DFT results

rhombohedral silver(I) nitrate (AgNO3) in No. 160 | PBEsol | formation enthalpy: -0.30 eV/atom; vs measured: AgNO3 (Pbca): formation enthalpy -124.39 kJ/mol, or -0.25784 eV/atom (298.15 K)